First-principles data

formula; space group; system; theory; theoretical smallest direct gap [eV]
C₃₄H₄₄; P1̄, No. 2; pressurized to 1.5 GPa; DFT (LDA); 1.431
K2Al3; I4/mmm; -; GW (G₀W₀@PBE); 0.874